Compound, Space group, Case, Method, Result, lab value
tetragonal Zn2Au4Sr (312), I4/mmm, -, r2SCAN, surface energy 0.80 J/m², -
monoclinic Zn4Se3Cl2, P2_1, -, HSE06, computed band gap 2.63 eV, -
Sc18Hf4Zn41, P1, -, r2SCAN, net magnetic moment 0.00 μB per atom, -
tetragonal LaBaHOF2, P4/nmm, K substituting for Ba (KBa), "the study of a defect (r2SCAN+rVV10, against HSE06's band edges)", dopant's formation energy in mid-gap 1.44 eV, -
orthorhombic Ga2SrO4, Pnma, -, HSE06, computed band gap 4.68 eV, Ga2SrO4 (phase not stated): optical gap 4.7 eV (optical absorption)
6H-AlN, P6_3mc, -, r2SCAN, volume 10.4 Å³ per atom, -
Ba2CuH5, Ama2, -, r2SCAN+rVV10, volume 16.1 Å³ per atom, -
monoclinic ZrHfO2S2, P2_1, Te substituting for S (TeS), "the study of a defect (r2SCAN, along one configuration coordinate)", "width of the defect's emission band at half its height, at 300 K 0.42 eV; defect's Huang-Rhys factor 11.0", -